crystal & space group & system & functional & remark & relative energy E$_{rel}$ (reference: P3m1 structure) [meV per atom] \\
\hline
15R-ZnS & - & - & PBE+D3(BJ) & doubtful: it includes the strain energy of another functional's geometry & 0.40 \\
4H-SiC & P6$_{3}$mc & initial space group P63mc, form 2 & GFN1-xTB (tight binding) & - & 3.31 \\
CuIn & Pm-3m & - & LDA & doubtful: it includes the strain energy of another functional's geometry & -84.91 \\
zinc blende Si$_{0.5}$Ge$_{0.5}$ & - & - & revPBE & - & -4.43 \\
CuAu-ordered InGaSb2 & P-4m2 & - & PBEsol & - & -6.51 \\
NaNbO$_{2}$ & P6$_{3}$/mmc & - & optB88-vdW & doubtful: it includes the strain energy of another functional's geometry & -575.3 \\
ordered CdSe$_{0.5}$Te$_{0.5}$ & R3m & - & rSCAN & doubtful: it includes the strain energy of another functional's geometry & -1.60 \\
PtCu & Pm-3m & - & PET-MAD-S 1.6 (machine-learned potential) & - & -17.60 \\